DFT results

Au1 Ga1 O5 Si1 (Pmma) by DFT (r2SCAN) => ΔEf -1.67 eV/atom
AlNbIrTe5 (P1) by r2SCAN+rVV10 => ΔEf -0.43 eV/atom
NiTiTe4 (P-3m1) by r2SCAN+rVV10 => ΔEf -0.54 eV/atom
SrB4O7 (Pnma) by hybrid DFT (HSE06) => ΔEf -2.72 eV/atom [experiment: SrB4O7 (orthorhombic, Pmn21): formation enthalpy -3332.6 kJ/mol (298 K)]